* amorphous In-Ga-Zn-O (In:Ga:Zn = 1:1:2), O atom (bonded to 2 In and 2 Zn; 3.23 Å from the defect) at an O vacancy (charge +2; the missing O was bonded to 2 In, 1 Ga and 1 Zn; nearest metals In at 2.3 Å, Zn at 2.5 Å, Ga at 2.8 Å, In at 2.8 Å and Ga at 3.0 Å): LAK on r²SCAN geometries (remark: such values missed their lab check; a learned potential made the glass) C_Q (e²qQ/h) of ¹⁷O 1.49 MHz
* a-InZnO (In:Zn = 1:3), O atom (bonded to 2 In and 2 Zn; 2.98 Å from the defect) at interstitial H (charge +1; as a hydroxyl; nearest metals Zn at 2.3 Å, Zn at 2.4 Å, In at 2.6 Å, In at 2.8 Å and In at 2.9 Å): r²SCAN (remark: such values missed their lab check; a learned potential made the glass) C_Q (e²qQ/h) of ¹⁷O -2.35 MHz, EFG tensor asymmetry 0.88
* amorphous In-Ga-Zn-O (In:Ga:Zn = 3:1:1), O atom (bonded to 2 In and 1 Ga at 1.85 to 2.13 Å), defect-free quenched configuration #5: r²SCAN (remark: such values missed their lab check; a learned potential made the glass; the sign means little, as η is near 1) C_Q (e²qQ/h) of ¹⁷O -3.56 MHz, EFG tensor asymmetry 0.99
* a-GaZnO (Ga:Zn = 2:1), O atom (bonded to 2 Ga and 1 Zn at 1.83 to 2.00 Å), defect-free quenched configuration #4: r²SCAN (remark: such values missed their lab check; a learned potential made the glass) C_Q (e²qQ/h) of ¹⁷O 5.56 MHz, EFG tensor asymmetry 0.23
* a-GaZnO (Ga:Zn = 1:2), O atom (bonded to 1 Ga and 3 Zn at 1.84 to 2.09 Å) (the higher in coupling of 2 such), defect-free quenched configuration #5: r²SCAN (remark: such values missed their lab check; a learned potential made the glass) C_Q (e²qQ/h) of ¹⁷O -2.69 MHz, EFG tensor asymmetry 0.44
* a-InGaO (In:Ga = 1:1), O atom (bonded to 2 In and 2 Ga; to 2 In and 1 Ga without the defect; 2.73 Å from the defect) at interstitial H (charge -1; as H on metal; nearest metals Ga at 1.8 Å, In at 2.1 Å, In at 2.3 Å, In at 3.0 Å and Ga at 3.3 Å): r²SCAN (remark: such values missed their lab check; a learned potential made the glass; usually not the lowest form at this charge) C_Q (e²qQ/h) of ¹⁷O 4.66 MHz, EFG tensor asymmetry 0.30
* amorphous In-Ga-Zn oxide (In:Ga:Zn = 1:3:6), O atom (bonded to 2 Ga and 2 Zn; 3.44 Å from the defect) at an O vacancy holding one H (charge +1; as H on metal; the missing O was bonded to 1 Ga and 3 Zn; nearest metals Zn at 1.6 Å, Ga at 2.3 Å, Zn at 2.5 Å, Ga at 3.0 Å and Zn at 3.2 Å): LAK on r²SCAN geometries (remark: such values missed their lab check; a learned potential made the glass) C_Q (e²qQ/h) of ¹⁷O 3.56 MHz
* amorphous In-Ga-Zn oxide (In:Ga:Zn = 5:1:3), O atom (bonded to 1 In, 2 Ga and 1 Zn; to 1 In and 2 Ga without the defect; 3.63 Å from the defect) at an O vacancy holding one H (charge -1; as H on metal; the missing O was bonded to 2 In and 2 Zn; nearest metals In at 1.6 Å, In at 2.0 Å, Zn at 2.1 Å, Zn at 3.2 Å and Zn at 3.5 Å): HSE06 on r²SCAN geometries (remark: such values missed their lab check; a learned potential made the glass; metals trap two of the electrons, and in HSE06 such forms are almost never as stable as charge +1; the sign means little, as η is near 1) C_Q (e²qQ/h) of ¹⁷O -3.66 MHz